Computed values

O<sub>11</sub>SrTa<sub>4</sub> [P6<sub>3</sub>22, No. 182], Se-for-O substitution (site 2 of 3), 1/22 substitution; hybrid DFT (HSE06); substitution energy 5.17 eV
TiBr2I [Cmcm, no. 63], Sn on the Ti site (SnTi), 1 in 8; r2SCAN+rVV10 (remark: doubtful: it includes the strain energy of another functional's geometry); substitution energy 2.21 eV
TaS<sub>2</sub> (tantalum disulphide) [R-3m, No. 166], Mn-for-Ta substitution, 1/8 substitution; PET-OMat-S (machine-learned potential) (remark: doubtful: it includes the strain energy of another functional's geometry); substitution energy 1.53 eV
AgCoCuNi [Pmm2, No. 25], Pd-for-Ag substitution, 1/8 substitution; PET-OMat-S (machine-learned potential); substitution energy -0.69 eV
CuAu-type copper indium disulfide, Mn-for-Cu substitution, 1/8 substitution; DFT (PBEsol); substitution energy 0.73 eV
Au<sub>3</sub>Co<sub>2</sub>Hf<sub>3</sub> [P-62m, No. 189], Li-for-Au substitution, 1/9 substitution; DFT (PBEsol); substitution energy 0.95 eV
chalcopyrite copper gallium ditelluride, Sb-for-Ga substitution, 1/10 substitution; PET-OMat-S+D3(BJ) (machine-learned potential); substitution energy 1.71 eV
ordered Cd<sub>0.25</sub>Zn<sub>0.75</sub>S [P-4m2, No. 115], In-for-Zn substitution (site 1 of 2), 1/12 substitution; DFT (r2SCAN); substitution energy 1.78 eV
Cd7S2Se3Te2 [Cm], Sb substituting for Te (site 2 of 2), 1 in 6; DFT (PBEsol) (remark: doubtful: it includes the strain energy of another functional's geometry); substitution energy 1.42 eV
chalcopyrite AgAlS2 [I-42d], Hg substituting for Ag, 1 in 8; PET-OMAD-S (machine-learned potential); substitution energy 0.84 eV
C54 titanium disilicide [Fddd, No. 70], Ca-for-Ti substitution, 1/12 substitution; hybrid DFT (HSE06); substitution energy 4.06 eV
Ca2NiSn2 [C2/m], Al substituting for Sn (9-fold site), 1 in 12; hybrid DFT (HSE06) (remark: doubtful: it includes the strain energy of another functional's geometry); substitution energy 0.94 eV
AuSbSn [P2<sub>1</sub>3, No. 198], Se-for-Sb substitution, 1/8 substitution; rMS-RPBEl (remark: doubtful: it includes the strain energy of another functional's geometry); substitution energy 0.05 eV
Cd2Hg4ZnTe7 [Cm], I substituting for Te (site 4 of 7), 1 in 21; SG4 (remark: doubtful); substitution energy 0.35 eV
Hf5S6Te4 [P3m1], Se substituting for S (site 2 of 6), 1 in 18; r2SCAN+D3(BJ); substitution energy 0.43 eV
CuSr<sub>2</sub>Zn<sub>7</sub> [C222, No. 21], Li-for-Zn substitution (site 4 of 5), 1/21 substitution; DFT (r2SCAN); substitution energy 0.49 eV